Computed values

Pt atom dissolved interstitially in amorphous HfO2, q = 0, average of the lowest-energy sites of the cells
functional: r2SCAN
remark: this method missed its lab check; a learned potential made the glass
separation of the platinum atom from its closest neighbor: 2.02 Å